DFT results

Crystal & System & Method & Remark & C_Q (e²qQ/h) of ¹⁷O [MHz] \\
\hline
a-InGaZnO4 cooled at a rate of 270 × 10¹² K/s & O atom (bonded to 3 In and 1 Zn; 3.00 Å from the defect) at interstitial H (charge -1; as a hydroxyl; nearest metals In at 2.5 Å, In at 2.5 Å, In at 2.8 Å, Zn at 2.8 Å and In at 3.0 Å) & HSE06 on r2SCAN geometries & such values missed their lab check; a learned potential made the glass; metals trap two of the electrons, and in HSE06 such forms are almost never as stable as charge +1 & 2.55 \\